DFT results

IrSi (Pnma), He migration by the interstitial mechanism, on the way He takes a site of Si and pushes that atom out by r2SCAN meta-GGA (remark: not checked against measurements; one hop wasn't confirmed by a DFT saddle, so a barrier may be higher) → activation energy for migration along [010] neglecting zero-point energy 1.03 eV, ZPE-corrected diffusion barrier along [010] 0.97 eV